Calculated properties

According to HSE, tetragonal BaMg2Ru2O7 (I4/mmm, #139) has a calculated energy gap of 0.00 eV. According to r²SCAN+rVV10, monoclinic K3CrPu2Se6 (C2/m, #12) has a calculated energy gap of 0.35 eV. According to HSE, triclinic Cd3O2(SO4) (P-1, #2) has a calculated energy gap of 3.16 eV. According to HSE, triclinic Ag2CuHgCl6 (P1, #1) has a calculated energy gap of 2.05 eV. At the r²SCAN+U level, monoclinic Sr18Fe6Ru3O34 (C2/m, #12) shows a calculated energy gap of 0.00 eV. At the HSE level, monoclinic K2MnI2Br4 (C2/m, #12) shows a calculated energy gap of 0.00 eV. According to r²SCAN, Au6GaGe2 (C2/m) has a calculated energy gap of 0.00 eV. According to HSE, tetragonal K2YbMgBi2 (P-4m2, #115) has a calculated energy gap of 1.11 eV. According to HSE, monoclinic Ba2Co(BO3)2 (C2/m, #12) has a calculated energy gap of 4.69 eV. At the r²SCAN level, Ti5CoGa4 (P4/mmm) shows a calculated energy gap of 0.00 eV. According to HSE, VFe3As4 (Pm) has a calculated energy gap of 0.00 eV. According to HSE, tetragonal K2CaCdAs2 (P-4m2, #115) has a calculated energy gap of 1.38 eV. At the r²SCAN level, Ba16Pt3Ag5 (Cm) shows a calculated energy gap of 0.00 eV. At the HSE level, orthorhombic C5H9N2O8Yb (C222_1, #20) shows a calculated energy gap of 4.82 eV. At the r²SCAN+rVV10 level, triclinic C10H10F2S2 (P-1, #2) shows a calculated energy gap of 3.34 eV. According to r²SCAN+U, monoclinic RbK2VF6 (P2_1/c, #14) has a calculated energy gap of 1.92 eV. According to r²SCAN+rVV10, monoclinic CaPb5Te6 (C2/m, #12) has a calculated energy gap of 1.34 eV. According to r²SCAN, tetragonal K2TaO3F (I4mm, #107) has a calculated energy gap of 2.86 eV. At the HSE level, monoclinic RbNiUS4 (P2_1/m, #11) shows a calculated energy gap of 0.21 eV. At the HSE level, orthorhombic SrGa2O4 (Ama2, #40) shows a calculated energy gap of 4.52 eV. In the lab, SrGa2O4 (phase not stated) shows an optical gap of 4.7 eV (optical absorption). At the r²SCAN level, Y6Ir2O (P21/c) shows a calculated energy gap of 0.00 eV. At the HSE level, trigonal Cs3AtCl2 (P-3m1, #164) shows a calculated energy gap of 4.31 eV. At the HSE level, monoclinic Na3RhF7 (Cm, #8) shows a calculated energy gap of 2.05 eV. According to r²SCAN, hexagonal Ni2HfSb (P6_3/mmc, #194) has a calculated energy gap of 0.00 eV.